vapor-phase conversion of ReF6 to Re(CH3N(CH3)NH)F5 by protonolysis with (CH3)2NNH2 (byproduct HF)
functional: ωB97X-D3(BJ)
length of the new rhenium–nitrogen bond in the first reaction product: 2.02 angstrom
BO_Mayer(Re–N) of the new bond in product 1: 1.58
Hirshfeld charge of Re in the first product: 0.74 e
r_H–F (new bond in product 2): 0.93 angstrom
Mayer bond order between the newly bonded H and F atoms in the second product: 0.97